HSE12s run on ScPd5Te (P4/mmm), P substituting for Te, 1 in 4 finished: D(E) averaged from about 0.4 eV below to about 0.4 eV above EF = 0.234 states/eV per atom
r2SCAN+SOC run on Ba3Cu3Si2 (R-3m) finished: D(E) averaged from about 0.4 eV below to about 0.4 eV above EF = 0.376 states/eV per atom
LDA run on Pt2CoNiAl6 (#6) finished: D(E) averaged from about 0.4 eV below to about 0.4 eV above EF = 0.345 states/eV per atom
PBEsol run on IrSn (#164), Ti-for-Sn substitution, 1 in every 18 substituted finished: D(E) averaged from about 0.4 eV below to about 0.4 eV above EF = 0.455 states/eV per atom